First-principles data

rev-vdW-DF2 gives HfSnSe2Te2 (P-3m1) (remark: without LO-TO splitting) a maximum zone-center phonon frequency (no LO-TO splitting) of 232 cm-1.